Simulation summary

Sc3RhGaAl2Sn2, (010) film, about 12 Å thick ({10-10} on the underlying hexagonal axes), with Mg for the outermost Sc by GGA-PBEsol => mean nearest-neighbor separation 2.669 Å, thickness excluding van der Waals radii 10.58 Å, nearest-neighbour separation between a substitutional atom and the host film 2.613 Å
trigonal Mg2Ga2S2Se3 (space group P-3m1, No. 164), sheet, 1 layer by rVV10 => reciprocal of the direction-averaged inverse hole effective mass 0.353 m_0
GaAlSb2 (space group Pmn21), (100) surface, 17.3 Å film by HSEsol+SOC => CBM depth below vacuum 3.82 eV
rhombohedral Hf3S3Se2Te (space group R3, No. 146), sheet, 1 layer by HSEsol => calculated Eg^dir 2.011 eV
rhombohedral Ga3AlP2Sb2 (11-20) surface (space group R3m, No. 160), 4.1 Å film by r²SCAN => γ_surf 0.46 J m⁻²
trigonal Sc3RuPt2 (10-10) surface (space group P-3m1, No. 164), 15.8 Å film by GGA-PBEsol => electronic density of states near the Fermi level (within about 0.2 eV) 0.522 states/eV per atom
rhombohedral ordered Ba0.5Ca0.5F (space group R-3m, No. 166) by SevenNet-0+D3(BJ) (machine-learned potential) (remark: doubtful: it relaxed to a cell whose proportions differ from the given one's by over 8%) => enthalpy of formation -2.89 eV per atom
cubic Mn3IrSi (110) surface (space group P213, No. 198), 8.8 Å film by GGA-PBEsol (remark: doubtful) => γ_surf 2.21 J m⁻²
SrCa3Ge2 (space group Pmc21), (010) surface, 9.0 Å film by HSE12s => calculated Eg^dir 0.322 eV
triclinic Co2Pd3Ni (space group P1, No. 1) by r²SCAN => cell volume per atom 13.1 Å^3/atom
Hf6Sb2As, (10-10) film, about 13 Å thick (on the ordered crystal's own axes) by HSE06 => electronic density of states near the Fermi level (within about 0.2 eV) 0.422 states/eV per atom
Y2Pt3CuGe4 (space group P-4m2), neutral Cu-on-Y antisite, 30-atom cell by optB88-vdW => electronic density of states near the Fermi level (within about 0.4 eV) 0.439 states/eV per atom